We ran LAK ΔSCF on r2SCAN geometries on an O atom (neighbours Ga at 1.88 Å (which has 4 O), Ga at 1.94 Å (4 O), In at 2.23 Å (6 O), In at 2.31 Å (6 O)) in amorphous In-Ga mixed oxide with a molar In-to-Ga ratio of 1:2 (defect-free, quenched sample 3) (remark: not checked against measurements; a learned potential made the glass) and found that its O 1s chemical shift in binding energy, referenced to the average of all O sites in the defect-free film is 0.74 eV. We ran transition-state theory with Eckart tunneling on ωB97M-V//ωB97X-D3(BJ) on the protonolysis channel of the gas-phase HfCl₄ + HN(CH₃)₂ reaction leading to Hf(N(CH₃)₂)Cl₃ + HCl (remark: this method missed its lab check on rates) and found that its log10 per-collision reaction probability (HPL, 100 °C) is -12.3, its log10 per-collision reaction probability (HPL, 200 °C) is -10.6, its log10 per-collision reaction probability (HPL, 300 °C) is -9.5 and its log10 per-collision reaction probability (HPL, 400 °C) is -8.7. When CO on clean Nb(110) (coverage 0.81 per nm², intact) is calculated with r2SCAN+rVV10, the surface deformation energy is 0.25 eV, the deformation energy of the adsorbate is 1.74 eV, the E_int between the deformed adsorbate and surface is -5.04 eV, the dispersion component of the adsorption energy from the nonlocal correlation functional is -0.19 eV, the change in zero-point energy upon adsorption is 0.05 eV and the highest-frequency harmonic mode of the adsorbate is 1115 cm⁻¹. We ran r2SCAN+rVV10 on the reaction TiCl3* → TiCl2* + Cl* (further dissociation; following TiCl4 → TiCl3* + Cl*; the grafted Ti is bonded to seven Co of the surface) on bare Co(0001) (0.84 nm² cell) (remark: not checked against measurements) and found that its energy of the products relative to the reactants is 0.35 eV and its E_rxn to the product, at the best site located is 0.15 eV. We ran RPBE at r2SCAN's lattice on the Mg_{Ga}–S_{As} center in gallium(III) arsenide (GaAs) (charge 0, C3v symmetry, local vibrational mode: the 2nd highest of 2, 2-fold degenerate) and found that its ω_harm (64-site cell, 1 k-point) is 331 cm⁻¹. When an In atom (with a share of the trapped electrons; neighbours O at 2.14, 2.15, 2.19 and 2.23 Å; nearest metal In at 2.92 Å; 2.05 Å from the defect) at an O vacancy holding one H (charge -1; as H on metal; the missing O was bonded to 2 In and 2 Ga; nearest metals In at 1.6 Å, In at 2.1 Å, Ga at 2.2 Å, Ga at 2.3 Å and Zn at 3.4 Å) in non-crystalline In–Ga–Zn oxide with [In]:[Ga]:[Zn] = 2:3:1 is calculated with LAK ΔSCF on r2SCAN geometries (remark: not checked against measurements; a learned potential made the glass; metals trap two of the electrons, and in HSE06 such forms are almost never as stable as charge +1; without the cell's charged background, about 0.2 eV higher per unit of positive charge), the In 3d chemical shift in binding energy, referenced to the average of all In sites in the defect-free film is -0.75 eV. We ran rev-vdW-DF2 on Si2Cl6 adsorbed on Si-terminated C54-TiSi2(111) precovered with 1.7 C6H6 per nm² (1.82 nm² cell) and found that its Cl-Si bond length of the adsorbed species is 2.05 Å and its Si–Si bond distance in the adsorbate is 2.37 Å. When interstitial H near the Ge(001)/HfO₂ interface (0.2 Å into the amorphous HfO2 from interface 1, the upper (001) face of Ge against HfO2, bonded to 1 O at charge +1, bonded to 1 O at charge -1) is calculated with DFT-HSE06 (remark: one site in one model; one charge is only metastable; includes a wider rearrangement of the stack; the H stays a proton, with its electrons on the stack's own atoms; not converged with the cell's size; this method missed its lab check), the Et − Ev (+1/-1), a-HfO₂ is 2.58 eV and the E_CBM(a-HfO₂) − ε(+1/-1) is 2.98 eV. We ran RPBE//rev-vdW-DF2 on HCl(ads) on θ-CuAl₂(001) (Al-term., 19.2 H/nm² preadsorbed) (1.46 nm² cell) (remark: the same calculation in rev-vdW-DF2 missed its lab check on clean surfaces; an adsorbed state may be short-lived) and found that its ΔΔE_ads vs. clean surface (positive = weaker binding) is 0.08 eV. We ran r2SCAN+rVV10 on the reaction O-Zr(MeCp)2(OMe)* + NH3 → O-Zr(MeCp)2(NH2)* + MeOH (co-reactant's ligand exchange; following O-H* + Zr(MeCp)2Me(OMe) → O-Zr(MeCp)2(OMe)* + CH4; the grafted Zr is bonded to one O of the surface) on (101) surface of α-cristobalite SiO₂ with 4.9 Q³ silanols per nm² (1.63 nm² cell) and found that its ΔZPE (adsorbed reactants → transition state) is 0.01 eV, its vibrational zero-point contribution to the saddle-point energy relative to the reactants at infinite separation is 0.09 eV, its zero-point vibrational energy (ZPVE) correction to the adsorption energy prior to reaction is 0.08 eV and its ZPE correction to the reaction energy from separated reactants to separated products is 0.01 eV. We ran r2SCAN ΔSCF on a Ga atom (with a share of the trapped electrons; neighbours O at 1.84, 1.89 and 1.90 Å; nearest metal Ga at 2.50 Å; 1.58 Å from the defect) at an O vacancy with one H 2.2 Å away (charge -1; as H on metal; the missing O was bonded to 3 Ga; the metals nearest to the vacant site are Ga at 1.6 Å, Ga at 1.6 Å, Ga at 2.5 Å, Ga at 3.2 Å and Ga at 3.3 Å) in non-crystalline In–Ga–Zn oxide with [In]:[Ga]:[Zn] = 1:3:2 (remark: not checked against measurements; a learned potential made the glass; metals trap two of the electrons, and in HSE06 such forms are almost never as stable as charge +1; without the cell's charged background, about 0.2 eV higher per unit of positive charge) and found that its Ga 2p chemical shift in binding energy, referenced to the average of all Ga sites in the defect-free film is -0.42 eV. We ran TASK on Cu on Si's site near the interface of pseudomorphic Si0.75Ge0.25 on Si(001) (2.0 Å into the Si0.75Ge0.25 from interface 1, at a site bonded to 4 Si) (remark: one site in one model; shallow levels aren't counted) and found that its equilibrium trap charge state with the Fermi level at Ev of Si₀.₇₅Ge₀.₂₅ is 0.00 e and its charge state with the lowest formation energy for EF at the CBM of Si₀.₇₅Ge₀.₂₅ is -2 e.